First-principles data

formula, symmetry, system, theory, remark, result
Mg3CrN4, #31, pair: Cr Mg, "PET-OMATPES, in a cluster expansion on structures that the potential relaxed and DFT didn't", or higher, disordering temperature from a cluster expansion fitted to a machine-learning potential 4000 K; complete disordering temperature (MLIP-based cluster expansion) 4000 K
Gd3Pd6Si4, #65, pair: Pd Si, "PET-OMATPES, in a cluster expansion on structures that the potential relaxed and DFT didn't", -, disordering temperature from a cluster expansion fitted to a machine-learning potential 3833 K; antisite fraction at 1000 K from an MLIP-based cluster expansion 2.5 %; cluster-expansion ordering energy based on a machine-learned interatomic potential 186 meV per atom
Ta4FeP, I422, pair: Fe P, "PET-OMATPES, in a cluster expansion on structures that the potential relaxed and DFT didn't", -, disordering temperature from a cluster expansion fitted to a machine-learning potential 1537 K; complete disordering temperature (MLIP-based cluster expansion) 1722 K; antisite fraction at 1000 K from an MLIP-based cluster expansion 0.3 %; cluster-expansion ordering energy based on a machine-learned interatomic potential 63 meV per atom
Mn3Ni2PdAs3, #119, pair: Ni Pd, "PET-OMATPES, in a cluster expansion on structures that the potential relaxed and DFT didn't", -, disordering temperature from a cluster expansion fitted to a machine-learning potential 260 K; complete disordering temperature (MLIP-based cluster expansion) 270 K; antisite fraction at 1000 K from an MLIP-based cluster expansion 66.7 %; cluster-expansion ordering energy based on a machine-learned interatomic potential 5 meV per atom
Fe2Ir2Al, #139, pair: Al Fe, "PET-OMATPES, in a cluster expansion on structures that the potential relaxed and DFT didn't", -, disordering temperature from a cluster expansion fitted to a machine-learning potential 3429 K; antisite fraction at 1000 K from an MLIP-based cluster expansion 1.6 %; cluster-expansion ordering energy based on a machine-learned interatomic potential 116 meV per atom
LaPtGe, #38, pair: Ge Pt, "PET-MAD, in a cluster expansion on structures that the potential relaxed and DFT didn't", -, disordering temperature from a cluster expansion fitted to a machine-learning potential 2087 K; complete disordering temperature (MLIP-based cluster expansion) 2310 K; antisite fraction at 1000 K from an MLIP-based cluster expansion 0.1 %; cluster-expansion ordering energy based on a machine-learned interatomic potential 115 meV per atom
NdMgAg2, R-3m, pair: Mg Nd, "PET-OMat, in a cluster expansion on structures that the potential relaxed and DFT didn't", -, disordering temperature from a cluster expansion fitted to a machine-learning potential 2478 K; complete disordering temperature (MLIP-based cluster expansion) 2622 K; antisite fraction at 1000 K from an MLIP-based cluster expansion 0.2 %; cluster-expansion ordering energy based on a machine-learned interatomic potential 65 meV per atom
L12 Pd3Sn, -, -, "PET-MAD, in a cluster expansion on structures that the potential relaxed and DFT didn't", -, disordering temperature from a cluster expansion fitted to a machine-learning potential 2400 K; complete disordering temperature (MLIP-based cluster expansion) 2540 K; antisite fraction at 1000 K from an MLIP-based cluster expansion 0.0 %; cluster-expansion ordering energy based on a machine-learned interatomic potential 171 meV per atom